{"compound": "Ca2IrO4", "space_group": "Pbca", "method": "r2SCAN shifted to the HSE06 gap", "n(0)": 3.31, "clamped-ion dielectric permittivity ε(∞)": 11.0, "long-wavelength Δn": 1.500, "birefringence Δn at 589 nm": 0.926, "photon energy at which the direct absorption coefficient reaches 1 μm⁻¹ [eV]": 1.45, "calculated offset of the absorption onset above the band gap [eV]": 0.04}